## one additional C atom incorporated in an amorphous Ta75Si25 matrix, in one cell, at the highest saddle of the easiest endless path, with nearby atoms Ta 2.02, Ta 2.05, Ta 2.11, Ta 2.30, Ta 2.33 Å away, without zero-point energy
RPBE on rescaled r2SCAN geometries results
remark: not checked against measurements; the glass itself settled at a site, which makes this unsure; a most stable site has a host atom moved to another place, and a lower one may have been missed; for H in metallic glasses such barriers are mostly above the measured ones; a learned potential made the glass
activation energy of diffusion: 2.38 eV